Calculated properties

formula, symmetry, method, remark, result, observed
BaRh2GaAs, "I4mm, no. 107", r2SCAN, -, resistivity–mean free path product along the worst axis 34.5 ×10⁻¹⁶ Ω m², -
Ca3ZnO4, "Pmn21, no. 31", r2SCAN, -, calculated energy gap 2.93 eV, -
Sc4Pd2In5, P2/m, r2SCAN, -, bulk elastic modulus 79 GPa, -
BaCu2S2, Fddd, r2SCAN, -, calculated Eg (direct) 1.42 eV, "BaCu2S2 (α, Pnma): band gap = 2.3 eV"
Zr5Bi3N, "P63/mcm, no. 193", r2SCAN, -, density of states at the Fermi level with spin-orbit coupling 0.65 per eV per atom, -
Sc2Ir5B4, Fmmm, r2SCAN, -, calculated energy gap 0.00 eV, -
Mg2AgAu4Sn, "R-3m, no. 166", r2SCAN, -, minimum magnesium–gold bond distance d_min 2.79 Å; minimum silver–gold bond distance d_min 2.85 Å; minimum gold–tin bond distance d_min 2.89 Å, -
CaYRu4, F-43m, r2SCAN, -, Ca-3d N(EF) per eV per Ca atom 0.19; Y-4d N(EF) per eV per Y atom 0.36; Ru-4d N(EF) per eV per Ru atom 1.13, -
CaYZnAl, "P4mm, no. 99", r2SCAN, -, logarithmic volume derivative of the magnetic moment -0.65; inverse volume compressibility 48.9 GPa, -
La2YAs3, "I4/mmm, no. 139", r²SCAN+rVV10, -, R(450 nm) 34 %; R(550 nm) 33 %; R(633 nm) 35 %; R(650 nm) 35 %, -
Pt2TiGa, "P63/mmc, no. 194", r2SCAN, "metallic, and in good metals electrons carry most of the heat", electronic contribution to the thermal conductivity at 300 K (Wiedemann–Franz law) 24 W/m-K; ratio of bulk modulus to shear modulus 3.36; speed of longitudinal sound waves 4.60 km s⁻¹; shear-wave speed cs 2.13 km s⁻¹; mean sound speed 2.40 km s⁻¹; θ_Debye 283 K; amorphous limit of the lattice thermal conductivity 0.78 W/m-K, -
FeIr3, "Cmmm, no. 65", r2SCAN, "metallic, and in good metals electrons carry most of the heat", ratio of bulk modulus to shear modulus 1.83; speed of longitudinal sound waves 5.34 km s⁻¹; shear-wave speed cs 3.00 km s⁻¹; mean sound speed 3.34 km s⁻¹; θ_Debye 414 K; amorphous limit of the lattice thermal conductivity 1.1 W/m-K, -
Zn3ScAlO6, R3m, r2SCAN, -, "electron occupation of the 3d subshell per zinc atom 9.9; zinc 3d band centre (filled states only, valence band top at zero) -4.37 eV; electron occupation of the 3d subshell per scandium atom 1.2; scandium 3d band centre (filled states only, valence band top at zero) -3.07 eV; electron occupation of the 3p subshell per aluminum atom 0.7; aluminum 3p band centre (filled states only, valence band top at zero) -4.77 eV", -
Rh3H8, Pm-3m, r2SCAN, -, mean Bader atomic volume of rhodium 14.3 Å3; mean Bader atomic volume of hydrogen 3.9 Å3, -
BaMg2N2, P-3m1, r2SCAN, -, conduction-band effective mass 0.55 m0, -
La2Ni3CuSb4, P-4m2, r2SCAN, -, formation energy from the elements -0.72 eV/atom, -